- HfNi3 (space group P63/mmc), Zr substituting for Hf, 1 in 6: PBE cell parameter a 5.280 angstrom, cell length c 4.298 angstrom, mean dopant–neighbour distance over the 12 closest atoms 2.671 angstrom, relative change in volume per atom 0.331 %
- ilmenite-type magnesium metastannate (space group R$\bar{3}$): rigid-ion Morse (force field) atomic volume 11.5 Å³/atom
- γ-TiCu (space group P4/nmm), (001)-oriented surface, 5.9 Å film: PBEsol density of states within about 0.2 eV of the Fermi energy 2.405 states/eV per atom
- Hf1 S4 Sn1 (space group P3m1), point defect As$_{\mathrm{S}}$ (site 1 of 4), 1 in 16: PBE+D3(BJ) (remark: doubtful: the moment doesn't fit the electron count, so bands are partly filled on this k-mesh) net spin magnetization integrated over the cell 0.569 μ_B, maximum spin magnetic moment on a single atom 0.093 μ_B